Q: What does r2SCAN give for Sc4Ag3Al [R-3m]?
A: The plasma frequency is 4.11 eV, the RMS Fermi velocity is 4.28 ×10⁵ m/s, the resistivity–mean free path product (ρλ) is 13.0 ×10⁻¹⁶ Ω m², the minimum plasma frequency is 3.67 eV, the maximum plasma frequency is 4.31 eV and the best-axis ρλ is 11.9 ×10⁻¹⁶ Ω m².

Q: What does r2SCAN give for ScMn2B4 [Immm]?
A: The plasma frequency is 2.96 eV, the RMS Fermi velocity is 3.29 ×10⁵ m/s, the resistivity–mean free path product (ρλ) is 19.5 ×10⁻¹⁶ Ω m², the minimum plasma frequency is 1.72 eV, the maximum plasma frequency is 3.98 eV and the best-axis ρλ is 10.9 ×10⁻¹⁶ Ω m².

Task: estimate the r2SCAN result for orthorhombic B3Cr2 [Cmcm].
Answer: plasma frequency 2.29 eV, RMS Fermi velocity 1.91 ×10⁵ m/s, resistivity–mean free path product (ρλ) 19.3 ×10⁻¹⁶ Ω m², minimum plasma frequency 1.85 eV, maximum plasma frequency 2.89 eV and best-axis ρλ 13.0 ×10⁻¹⁶ Ω m²

Task: estimate the r2SCAN result for Fe4CoGa [P4/mmm].
Answer: plasma frequency 5.56 eV, RMS Fermi velocity 5.14 ×10⁵ m/s, resistivity–mean free path product (ρλ) 11.3 ×10⁻¹⁶ Ω m², minimum plasma frequency 5.46 eV, maximum plasma frequency 5.61 eV and best-axis ρλ 10.5 ×10⁻¹⁶ Ω m²

Task: estimate the r2SCAN result for SrMg4In15 [P4/mmm].
Answer: plasma frequency 6.51 eV, RMS Fermi velocity 9.99 ×10⁵ m/s, resistivity–mean free path product (ρλ) 12.4 ×10⁻¹⁶ Ω m², minimum plasma frequency 5.58 eV, maximum plasma frequency 6.93 eV and best-axis ρλ 11.1 ×10⁻¹⁶ Ω m²

Q: What does r2SCAN give for monoclinic CdF6K3 [P2_1/c]?
A: The plasma frequency is 0.63 eV, the RMS Fermi velocity is 0.47 ×10⁵ m/s, the resistivity–mean free path product (ρλ) is 61.0 ×10⁻¹⁶ Ω m², the minimum plasma frequency is 0.49 eV, the maximum plasma frequency is 0.72 eV and the best-axis ρλ is 49.5 ×10⁻¹⁶ Ω m².

Task: estimate the r2SCAN result for cubic CrNi4Sc [F-43m].
Answer: plasma frequency 3.14 eV, RMS Fermi velocity 2.51 ×10⁵ m/s, resistivity–mean free path product (ρλ) 13.8 ×10⁻¹⁶ Ω m² and current spin polarisation P -7 %

Q: What does r2SCAN give for Mg2VRh3 [P4/mmm]?
A: The plasma frequency is 3.01 eV, the RMS Fermi velocity is 2.70 ×10⁵ m/s, the resistivity–mean free path product (ρλ) is 17.2 ×10⁻¹⁶ Ω m², the minimum plasma frequency is 2.19 eV, the maximum plasma frequency is 3.35 eV and the best-axis ρλ is 13.8 ×10⁻¹⁶ Ω m².